Tm₄O₄(BO₃)Cl [P2₁/c], Be-on-B substitution
functional: HSE06
remark: 4f levels left out
charge-state transition level (+1/0) referenced to the VBM: 0.99 eV
charge-state transition level (+1/0) under the CBM: 5.54 eV
charge-state transition level (0/-1) referenced to the VBM: 1.01 eV
charge-state transition level (0/-1) under the CBM: 5.53 eV

monoclinic HfO2 [P21/c], W on Hf's site next to interstitial O
functional: HSE06
charge-state transition level (0/-1) referenced to the VBM: 3.30 eV
charge-state transition level (0/-1) under the CBM: 2.39 eV

HfTiO₄ [I4₁/a], Al-on-Ti substitution
functional: DD-RSH-CAM
charge-state transition level (+1/-1) referenced to the VBM: 1.53 eV
charge-state transition level (+1/-1) under the CBM: 4.43 eV

Cu₂InAlTe₄ [I4̄], Te-site vacancy
functional: HSE06
charge-state transition level (0/-2) referenced to the VBM: 1.24 eV
charge-state transition level (0/-2) under the CBM: 0.31 eV

SrZn₂Sb₂ [P3̄m1], Sr-site vacancy
functional: r²SCAN+rVV10 with HSE06 band edges
charge-state transition level (0/-1) referenced to the VBM: 0.01 eV
charge-state transition level (0/-1) under the CBM: 0.36 eV
charge-state transition level (-1/-2) referenced to the VBM: 0.05 eV
charge-state transition level (-1/-2) under the CBM: 0.33 eV

BaGe₂P₂ [P4₂mc], P-site vacancy
functional: r²SCAN with HSE06 band edges
charge-state transition level (+1/0) referenced to the VBM: 0.55 eV
charge-state transition level (+1/0) under the CBM: 0.70 eV

Ag4P2S7 [C2/c], As on S's site, site 4e at 0 -0.0 0.25
functional: r²SCAN with HSE06 band edges
charge-state transition level (+1/0) referenced to the VBM: 0.45 eV
charge-state transition level (+1/0) under the CBM: 2.45 eV
charge-state transition level (0/-1) referenced to the VBM: 1.15 eV
charge-state transition level (0/-1) under the CBM: 1.75 eV

SrCa2Te3 [Immm], Ni on Ca's site
functional: HSE06
charge-state transition level (0/-1) referenced to the VBM: 1.00 eV
charge-state transition level (0/-1) under the CBM: 1.32 eV

CsAgHfTe₃ [P2₁/m], Ba-on-Cs substitution
functional: HSE06
charge-state transition level (+1/0) referenced to the VBM: 0.73 eV
charge-state transition level (+1/0) under the CBM: 0.05 eV

Cd2ZnTe3 [Cc], Co on Zn's site
functional: r²SCAN+rVV10 with HSE06 band edges
charge-state transition level (0/-1) referenced to the VBM: 1.44 eV
charge-state transition level (0/-1) under the CBM: 0.32 eV

La3CuSnSe7 [P63], Sb on Sn's site
functional: HSE06
charge-state transition level (+1/0) referenced to the VBM: 1.23 eV
charge-state transition level (+1/0) under the CBM: 0.95 eV
charge-state transition level (0/-1) referenced to the VBM: 1.37 eV
charge-state transition level (0/-1) under the CBM: 0.81 eV

MgZnS2 [Pmc21], interstitial S
functional: r²SCAN with HSE06 band edges
charge-state transition level (+2/+1) referenced to the VBM: 0.13 eV
charge-state transition level (+2/+1) under the CBM: 3.75 eV
charge-state transition level (+1/0) referenced to the VBM: 0.57 eV
charge-state transition level (+1/0) under the CBM: 3.31 eV
charge-state transition level (0/-2) referenced to the VBM: 3.03 eV
charge-state transition level (0/-2) under the CBM: 0.85 eV

MgZnSe₂ [Pmc2₁], Se interstitial
functional: HSE06
remark: further charges may be stable
charge-state transition level (0/-2) referenced to the VBM: 2.81 eV
charge-state transition level (0/-2) under the CBM: 0.19 eV

LaHPo [P-6m2], V on La's site
functional: HSE06
charge-state transition level (+1/-1) referenced to the VBM: 1.49 eV
charge-state transition level (+1/-1) under the CBM: 0.74 eV

BaY₂Si₂O₇F₂ [P1̄], Zr-on-Y substitution, Wyckoff 2i, at 0.17 0.2 0.62 in direct coordinates
functional: r²SCAN with HSE06 band edges
charge-state transition level (+1/0) referenced to the VBM: 5.12 eV
charge-state transition level (+1/0) under the CBM: 1.81 eV
charge-state transition level (0/-1) referenced to the VBM: 6.14 eV
charge-state transition level (0/-1) under the CBM: 0.79 eV

MgCd2ZnSe4 [I-4], Al on Mg's site
functional: HSE06
charge-state transition level (+1/0) referenced to the VBM: 2.20 eV
charge-state transition level (+1/0) under the CBM: 0.03 eV

Li₃BS₃ [Pnma], Cr-on-Li substitution, 8d: 0.17, 0.51, 0.6
functional: r²SCAN with HSE06 band edges
remark: further charges may be stable
charge-state transition level (+2/+1) referenced to the VBM: 0.87 eV
charge-state transition level (+2/+1) under the CBM: 3.27 eV
charge-state transition level (+1/0) referenced to the VBM: 2.27 eV
charge-state transition level (+1/0) under the CBM: 1.87 eV
charge-state transition level (0/-1) referenced to the VBM: 3.72 eV
charge-state transition level (0/-1) under the CBM: 0.41 eV

Cs3Bi2Br9 [P-3m1], Sn on Bi's site
functional: HSE06
charge-state transition level (+1/0) referenced to the VBM: 1.45 eV
charge-state transition level (+1/0) under the CBM: 1.68 eV
charge-state transition level (0/-1) referenced to the VBM: 1.56 eV
charge-state transition level (0/-1) under the CBM: 1.57 eV

LiInMo₃O₈ [P3m1], Mo-site vacancy
functional: HSE06
charge-state transition level (+2/+1) referenced to the VBM: 0.75 eV
charge-state transition level (+2/+1) under the CBM: 1.93 eV
charge-state transition level (+1/0) referenced to the VBM: 0.98 eV
charge-state transition level (+1/0) under the CBM: 1.70 eV
charge-state transition level (0/-1) referenced to the VBM: 1.60 eV
charge-state transition level (0/-1) under the CBM: 1.08 eV

GaN, As-on-N substitution neighboring a B-on-Ga substitution
functional: HSE06
charge-state transition level (+2/+1) referenced to the VBM: 0.48 eV
charge-state transition level (+2/+1) under the CBM: 2.71 eV
charge-state transition level (+1/0) referenced to the VBM: 0.63 eV
charge-state transition level (+1/0) under the CBM: 2.57 eV

monoclinic ZrO₂ [P2₁/c], O-site vacancy neighboring a Zr-site vacancy
functional: r2SCAN
remark: the host may rearrange around v_O–v_Zr(0)
charge-state transition level (0/-2) referenced to the VBM: 0.89 eV

Cu₂ZnSiTe₂S₂ [C2], N-on-S substitution
functional: r²SCAN with HSE06 band edges
charge-state transition level (0/-1) referenced to the VBM: 0.22 eV
charge-state transition level (0/-1) under the CBM: 1.56 eV

AgAlTe2 [I-42d], F on Te's site
functional: HSE06
charge-state transition level (+1/-1) referenced to the VBM: 1.17 eV
charge-state transition level (+1/-1) under the CBM: 0.95 eV

PdB2O4 [I-42d], O vacancy, site 8d at 0.25 0.25 0.12
functional: r²SCAN with HSE06 band edges
remark: further charges may be stable
charge-state transition level (+2/+1) referenced to the VBM: 0.83 eV
charge-state transition level (+2/+1) under the CBM: 2.10 eV
charge-state transition level (+1/0) referenced to the VBM: 2.34 eV
charge-state transition level (+1/0) under the CBM: 0.58 eV

Ta₆O₁₃(TeO₃)₂ [P6₃/m], O-site vacancy, Wyckoff 12i, at 0.06 0.63 0.56 in direct coordinates
functional: DD-RSH-CAM
remark: further charges may be stable
charge-state transition level (+2/0) referenced to the VBM: 3.04 eV
charge-state transition level (+2/0) under the CBM: 2.24 eV

K₂ThSeS₂ [C2/m], H interstitial
functional: r²SCAN+rVV10 with HSE06 band edges
charge-state transition level (+1/-1) referenced to the VBM: 2.09 eV
charge-state transition level (+1/-1) under the CBM: 1.57 eV

SrSi₇N₁₀ [Pc], Si interstitial
functional: r²SCAN with HSE06 band edges
charge-state transition level (+4/+3) referenced to the VBM: 0.41 eV
charge-state transition level (+4/+3) under the CBM: 4.91 eV
charge-state transition level (+3/+2) referenced to the VBM: 1.09 eV
charge-state transition level (+3/+2) under the CBM: 4.24 eV
charge-state transition level (+2/+1) referenced to the VBM: 2.80 eV
charge-state transition level (+2/+1) under the CBM: 2.52 eV

Ba₃SnTeS₄ [Cmcm], H interstitial
functional: r²SCAN+rVV10 with HSE06 band edges
charge-state transition level (+1/-1) referenced to the VBM: 1.54 eV
charge-state transition level (+1/-1) under the CBM: 1.22 eV

CdZn₃Se₄ [P4̄m2], F-on-Se substitution, Wyckoff site 2g, x = 0, y = 0.5, z = 0.14
functional: HSE06
charge-state transition level (+1/-1) referenced to the VBM: 1.56 eV
charge-state transition level (+1/-1) under the CBM: 0.54 eV

cubic Dy₂O₃, O-site vacancy
functional: DD-RSH-CAM
remark: 4f levels left out
charge-state transition level (-1/-2) referenced to the VBM: 6.79 eV
charge-state transition level (-1/-2) under the CBM: 0.12 eV

LaCuHf2N4 [Cmcm], Hf on Cu's site
functional: r²SCAN with HSE06 band edges
remark: further charges may be stable
charge-state transition level (+3/+2) referenced to the VBM: 0.97 eV
charge-state transition level (+3/+2) under the CBM: 0.03 eV
charge-state transition level (+2/+1) referenced to the VBM: 0.99 eV
charge-state transition level (+2/+1) under the CBM: 0.01 eV
charge-state transition level (+1/0) referenced to the VBM: 1.00 eV
charge-state transition level (+1/0) under the CBM: 0.00 eV

Cu2ScInO4 [P-3m1], N on O's site, site 2d at 1/3 2/3 0.41
functional: r²SCAN with HSE06 band edges
remark: further charges may be stable
charge-state transition level (0/-1) referenced to the VBM: 0.62 eV
charge-state transition level (0/-1) under the CBM: 1.49 eV